DFT results

* amorphous InGaZnO4 of low density (5.53 g/cm³), O atom (bonded to 1 Ga and 2 Zn; 3.34 Å from the defect) at an O vacancy holding two H (charge 0; as two H on metals; the missing O was bonded to 1 Ga and 2 Zn; nearest metals Zn at 1.7 Å, Ga at 2.2 Å, Zn at 2.6 Å, Zn at 3.3 Å and Ga at 3.7 Å): HSE06 on r2SCAN geometries (remark: such values missed their lab check; a learned potential made the glass; includes a lasting rearrangement of the glass) oxygen-17 quadrupolar coupling C_Q 5.75 MHz